{"compound": "WSi2(110) (I4/mmm) on BaTiO3(11-20) (R3m)", "method": "r²SCAN+rVV10", "shortest distance across the interface [Å]": 2.03, "dipole potential step across the interface [eV]": 0.69}
{"compound": "Rh(110) (Fm-3m) on AlP(110) (F-43m)", "method": "r²SCAN+rVV10", "shortest distance across the interface [Å]": 2.15, "dipole potential step across the interface [eV]": -0.32}
{"compound": "Co2AlSi2(01-11) (P-3m1) on Pb2ZrTiO6(110) (I4mm) [perovskite (100)]", "method": "r²SCAN+rVV10", "shortest distance across the interface [Å]": 1.73, "dipole potential step across the interface [eV]": 1.44}
{"compound": "FeCo(110) (Pm-3m) on Cs2O(0001) (R-3m)", "method": "r²SCAN+rVV10", "shortest distance across the interface [Å]": 3.54, "dipole potential step across the interface [eV]": 3.29}